Simulation summary

EAM (force field) predicts that tetragonal NiMoTi2 (P4/mmm) has a C44 of 87.53 GPa, a ν (Hill average) of 0.312, a speed of sound (longitudinal, polycrystalline) of 5.720 km/s, a polycrystalline shear wave velocity of 2.990 km/s and an elastic-constant Debye temperature T_D of 399.4 K.